Calculated properties

Q: What does r²SCAN give for a (11-20)-oriented Hf3N surface (R-3c, rhombohedral) (film thickness 11.0 Å)?
A: The mean nearest-neighbour distance is 2.197 Å, the film thickness (nucleus to nucleus) is 9.810 Å and the smallest interatomic separation is 2.112 Å.

Q: What does r²SCAN give for a (10-10)-oriented Y3Rh2PdIn3 surface (P-62m, hexagonal) (film thickness 6.5 Å)?
A: The mean nearest-neighbour distance is 2.767 Å, the film thickness (nucleus to nucleus) is 4.992 Å and the smallest interatomic separation is 2.707 Å.

Q: What does r²SCAN give for a (110)-oriented PdAu3Al surface (C2/m, monoclinic) (film thickness 11.4 Å)?
A: The mean nearest-neighbour distance is 2.569 Å, the film thickness (nucleus to nucleus) is 10.69 Å and the smallest interatomic separation is 2.419 Å.

Task: estimate the r²SCAN result for the (010) surface of La3Ir3Ga2 (Cmcm) (11.8 Å film).
Answer: mean nearest-neighbour distance 2.695 Å, film thickness (nucleus to nucleus) 9.983 Å and smallest interatomic separation 2.474 Å

Task: estimate the PBEsol result for the (001) surface of RhCo (P2/m) (12.6 Å film).
Answer: mean nearest-neighbour distance 2.493 Å, film thickness (nucleus to nucleus) 10.57 Å and smallest interatomic separation 2.445 Å

Q: What does r²SCAN give for a (010)-oriented Ta3W2Mo surface (Cmmm, orthorhombic) (film thickness 20.3 Å)?
A: The mean nearest-neighbour distance is 2.762 Å, the film thickness (nucleus to nucleus) is 18.15 Å and the smallest interatomic separation is 2.724 Å.

Task: estimate the PBEsol result for the (100) surface of NaAgN2O4 (Fdd2) (7.7 Å film).
Answer: mean nearest-neighbour distance 1.503 Å, film thickness (nucleus to nucleus) 6.579 Å and smallest interatomic separation 1.249 Å

Task: estimate the HSE06 result for a (110)-oriented CdSbSe2I surface (C2/m, monoclinic) (film thickness 7.9 Å).
Answer: mean nearest-neighbour distance 2.640 Å, film thickness (nucleus to nucleus) 7.736 Å and smallest interatomic separation 2.578 Å

Task: estimate the r²SCAN result for a (010)-oriented In3AlN3P surface (Cm, monoclinic) (film thickness 3.6 Å).
Answer: mean nearest-neighbour distance 1.880 Å, film thickness (nucleus to nucleus) 3.379 Å and smallest interatomic separation 1.214 Å

Q: What does HSE06 give for a (11-20)-oriented LiBaP surface (P63/mmc, hexagonal) (film thickness 4.5 Å)?
A: The mean nearest-neighbour distance is 2.611 Å, the film thickness (nucleus to nucleus) is 2.455 Å and the smallest interatomic separation is 2.329 Å.

Q: What does r²SCAN give for the (100) surface of Nb2Ti3C5 (C2/m) (17.8 Å film)?
A: The mean nearest-neighbour distance is 2.112 Å, the film thickness (nucleus to nucleus) is 16.67 Å and the smallest interatomic separation is 1.997 Å.

Q: What does PBEsol give for the (010) surface of HfTiGe4 (Amm2) (7.4 Å film)?
A: The mean nearest-neighbour distance is 2.598 Å, the film thickness (nucleus to nucleus) is 6.234 Å and the smallest interatomic separation is 2.510 Å.